Simulation summary

| formula | symmetry | system | method | result |
|---|---|---|---|---|
| Ni3In2Se2 shandite | - | iron-for-nickel substitution, 1 in 12 | DFT (PBEsol) | D(E) averaged from about 0.4 eV below to about 0.4 eV above E_F 0.534 states/eV per atom; spin polarization near the Fermi level -7.91 %; net spin magnetization integrated over the cell 1.925 μ_B; highest spin moment of any atom 1.697 μ_B |
| Ni6ZnAl8 | R-3, #148 | - | hybrid DFT (HSE06) | D(E) averaged from about 0.4 eV below to about 0.4 eV above E_F 0.238 states/eV per atom |
| Mn2Fe5Ni7 | P4/mmm, #123 | silver-for-nickel substitution (site 2 of 4), 7.14% Ag | DFT (PBEsol) | D(E) averaged from about 0.4 eV below to about 0.4 eV above E_F 1.026 states/eV per atom; spin polarization near the Fermi level 1.65 %; net spin magnetization integrated over the cell 38.27 μ_B; highest spin moment of any atom 2.625 μ_B |
| BaSr | P63/mmc | neutral Sr-on-Ba antisite, 36-atom cell | r2SCAN+SOC | D(E) averaged from about 0.4 eV below to about 0.4 eV above E_F 1.483 states/eV per atom |